[B3LYP-D4/C-PCM] the first transition state in the aqueous cleavage of the Si-O bond of SiH(OSiH3)2-OSiH3 (a cluster model of hydrogen silsesquioxane) by OH⁻, 3 further explicit waters, etchant at 1 mol/L, associative path; at this point: Si-O forms and H transfer: Si-O distance (bond to the leaving group) = 1.645 Å, magnitude of the imaginary frequency = 791 cm-1, Si-O distance (forming bond) = 2.853 Å, angle between the forming bond and the bond to the leaving group = 172 degrees